Computed values

D019 trinickel aluminide / DFT-r2SCAN (remark: the magnetic order is undecided) / net moment: 0.00 μB/atom; vs measured: Ni3Al (Pm-3m): saturation moment per atom = 0.0563 μB (magnetization measurement)
hafnia (HfO2) [P-3m1] / DFT-HSE06 / theoretical least direct gap: 6.53 eV; vs measured: HfO2 (phase not stated): smallest direct gap = 5.9 eV
Rh8Zn [I4/mmm] / DFT-r2SCAN / net moment: 0.40 μB/atom
Tl4VBr6 [Im-3m] / r2SCAN+U+rVV10 / volume: 35.9 Å³/atom